Calculated properties

* Pd$_2$S$_3$ [Pmmn, #59]: r²SCAN+D3(BJ) calculated minimum direct energy gap 0.570 eV
* Cs$_2$TlSb [Imm2, #44], (100) slab, 9.2 Å thick film: DFT-HSE06 calculated minimum direct energy gap 1.188 eV
* TiSiO4 [P21/c]: DFT-HSE06 calculated minimum direct energy gap 3.245 eV
* FrAlPo$_2$ [C2/c, #15]: DFT-HSE06 calculated minimum direct energy gap 2.191 eV
* rutile MgF$_2$, (001) slab, 13.8 Å thick film: r²SCAN+D4 calculated minimum direct energy gap 7.019 eV; vs experiment: bulk MgF2 (P42/mnm): band gap 12.0 eV
* RbSb [P2$_1$2$_1$2$_1$, #19]: HISS calculated minimum direct energy gap 1.230 eV; vs experiment: band gap 0.88 eV
* In$_3$AlN$_3$P [Cm, #8], (010) slab, 10.7 Å thick film: HSEsol calculated minimum direct energy gap 1.028 eV
* LaTlSSe [R3m, #160]: rMS-RPBEl calculated minimum direct energy gap 2.756 eV